First-principles data

1. Rb$_{3}$InTeI$_{4}$ (R3m, #160): r2SCAN meta-GGA calculated E$_{gap}$ 2.38 eV
2. TlCuTe (Pnma, #62): HSE06 hybrid DFT calculated E$_{gap}$ 0.60 eV